amorphous InGaZnO4, O atom (bonded to 1 In, 1 Ga and 2 Zn; 3.12 Å from the defect) at an O vacancy (charge +2; the missing O was bonded to 1 In and 2 Ga; nearest metals Ga at 1.9 Å, Ga at 2.2 Å, In at 2.3 Å, Zn at 2.8 Å and Zn at 2.9 Å) | r2SCAN (remark: such values missed their lab check; a learned potential made the glass) | ¹⁷O quadrupolar coupling constant C_Q -2.51 MHz | quadrupole asymmetry parameter η 0.40